Calculations on a neutral zinc-site vacancy (VZn) (4-fold site) in Sr2Zn3InAl4 [No. 115] (30 atoms per supercell) with HSE06 yield a DOS within ~0.4 eV of E_F of 0.298 states/eV per atom.

With r2SCAN, we obtain for Sc2PdCu2 [No. 127] a DOS within ~0.4 eV of E_F of 0.730 states/eV per atom.